Computed values

Compound	Space group	System	Functional	Surface energy [J/m2]
(0 1 0) NbSe2 surface	Pmmn, No. 59	-	r2SCAN+rVV10	0.2
V6O11	P-1	(110) surface	r2SCAN+U+rVV10	1.2
(01-12) Ir2Pt surface	P-3m1, No. 164	-	r2SCAN+rVV10	2.9
(1 0 0) NiCu2Zn surface	P4/mmm, No. 123	spin polarisation off	r2SCAN	1.9